Computed values

According to ωB97X-D3(BJ), the gas-phase reaction W(CH3)6 + HBr → W(CH3)5Br + CH4 has a distance between the newly bonded W and Br atoms in the first product of 2.47 Å, a Mayer bond order of the first product's new tungsten–bromine bond of 1.01, a charge on W in the first product from Hirshfeld population analysis of 0.61 e, a H–C internuclear separation for the new bond in the second-listed product of 1.10 Å and a MBO of the newly formed H–C bond in product 2 of 1.00.